{"compound": "trigonal Rh2Cu", "space_group": "P-3m1", "system": "Co substituting for Cu, 1 out of 9", "method": "r²SCAN", "density of states within about 0.4 eV of the Fermi level [states/eV per atom]": 1.182, "spin polarisation near the Fermi level [%]": -1.98, "largest spin moment on one atom [μB]": 2.157}